Computed values

orthorhombic GeSe, -1.6% biaxial strain in the (100) plane by HSE06@PBE → calculated energy band gap 0.7 eV; vs lab value: unstrained GeSe (orthorhombic, Pnma): band gap 1.16 eV